DFT results

At the DFT (r2SCAN) level, Ca2MgO3 (Immm, no. 71) shows a G_VRH of 86.91 GPa, an aggregate Young's modulus Y (VRH) of 212.2 GPa, a Poisson's ratio (Voigt–Reuss–Hill average) of 0.221, a vL (polycrystal) of 8.428 km/s and an isotropic aggregate VS of 5.044 km/s.

At the DFT (r2SCAN) level, FeNbO3 (R-3, no. 148) shows a volume per atom of 11.1 Å³/atom.

At the hybrid DFT (HSE06) level, Li4RuO4 (I4/m) shows a ΔEf of -1.61 eV per atom.

At the DFT-PBEsol level, La2Cu4P3 (I-4m2) (remark: without LO-TO splitting) shows a maximum zone-center phonon frequency (no LO-TO splitting) of 379 cm⁻¹.